Within B3LYP-D4/C-PCM with no outer waters, [Ni(NO₃)(H₂O)₅]+ in aqueous media (octahedral, triplet, ligand bound by 1 O; ligand, in any protonation state: nitrate) is found to have an interatomic distance from Ni to the ligand's O donor atom of 2.087 angstrom and a Ni–OH2 bond length of 2.085 angstrom.